Simulation summary

We ran dielectric-dependent r2SCAN hybrid on r2SCAN geometries on the perfect screw dislocation in SiC [F4̄3m] (Burgers vector 1/2⟨110⟩, line along ⟨110⟩, core structure: glide set, reconstructed with a double period, dipole array with cores 15 Å apart) (remark: not checked against measurements) and found that its line energy (core and elastic parts) is 2.067 eV/Å.